Calculated properties

- monoclinic Ti₆C₂NO₃ (C2/m), V_Ti× (site 2 of 2), supercell of 36 atoms: r²SCAN N(E) within ~0.4 eV of E_F 0.377 states/eV per atom
- hexagonal CaNi₃CuB (P6/mmm), Au_Cu, substituted fraction x = 1/6: r²SCAN+rVV10 N(E) within ~0.4 eV of E_F 0.357 states/eV per atom
- CaTi2O4 (Cmcm): optB88-vdW N(E) within ~0.4 eV of E_F 0.445 states/eV per atom
- hexagonal Y₅Ge₃ (P6₃/mcm), Ca_Y (8-fold site), substituted fraction x = 1/20: r²SCAN N(E) within ~0.4 eV of E_F 0.496 states/eV per atom
- LaCo4B (P6/mmm), Ni substituting for Co (6-fold site), 12.5% Ni: vdW-DF-cx N(E) within ~0.4 eV of E_F 1.225 states/eV per atom, spin polarisation of the electronic states near the Fermi level -45.18 %, total magnetization of the cell 5.083 μ_B, max. atomic spin moment m_s 1.499 μ_B
- orthorhombic Ta₆NbMo (Cmmm), Cᵢ×, supercell of 32 atoms: GGA-PBEsol N(E) within ~0.4 eV of E_F 1.060 states/eV per atom
- NbVP (P31m), neutral Nb-on-V antisite, 27-atom cell: HSE03 N(E) within ~0.4 eV of E_F 0.484 states/eV per atom
- D88 Zr₅Si₃, Co_Si, substituted fraction x = 1/12: r²SCAN N(E) within ~0.4 eV of E_F 0.619 states/eV per atom
- tetragonal Hf₂ZrNi (P4/mmm), Ta_Hf, substituted fraction x = 1/16: GGA-PBEsol N(E) within ~0.4 eV of E_F 0.896 states/eV per atom
- tetragonal TiNb₄C₄ (I4/m), Si_C, substituted fraction x = 1/16: WC N(E) within ~0.4 eV of E_F 0.444 states/eV per atom
- tetragonal Pd₁₅AgSn₄ (P4/mmm), Bi_Sn (site 2 of 2), substituted fraction x = 1/8: r²SCAN+SOC N(E) within ~0.4 eV of E_F 0.564 states/eV per atom
- cubic La₃YPo₄ (Pm3̄m): LDA+SOC N(E) within ~0.4 eV of E_F 0.817 states/eV per atom
- orthorhombic Sr₃Zn₁₁ (Immm): rev-vdW-DF2 N(E) within ~0.4 eV of E_F 0.414 states/eV per atom
- orthorhombic TiMo₂NbSe₈ (Pmm2): rev-vdW-DF2 N(E) within ~0.4 eV of E_F 0.615 states/eV per atom
- orthorhombic VFe₂Sn₃ (Cmmm): GAM N(E) within ~0.4 eV of E_F 0.792 states/eV per atom, spin polarisation of the electronic states near the Fermi level -4.43 %, max. atomic spin moment m_s 2.585 μ_B
- triclinic Sc₂Zr₃Co₂ (P1̄): LDA N(E) within ~0.4 eV of E_F 1.185 states/eV per atom